First-principles data

## ordered In₀.₁₂₅Al₀.₈₇₅P₀.₅As₀.₅ [Pm], Te_P (site 2 of 4), 1 of 16 replaced
LDA results
calculated widest gap near the Fermi level: 1.485 eV
calculated gap between filled and empty levels: 0.000 eV

## ordered Sr₀.₅Ca₀.₅CuP(112̄0) slab [P3̄m1], thickness t = 4.0 Å
r²SCAN results
mean distance to the nearest neighbour: 2.422 Å
distance between the film's outermost nuclei: 2.205 Å
shortest distance between two atoms: 2.195 Å